## SnPb2Si3Ge6 (space group P31m), neutral Pb vacancy, 36-atom cell
HSE03 results
maximum site-projected spin moment: 0.053 μB

## (010) NbSn2 surface (space group Fddd, no. 70), t_film = 9.8 Å
PET-OMat-S (machine-learned potential) results
surface energy: 1.06 J m⁻²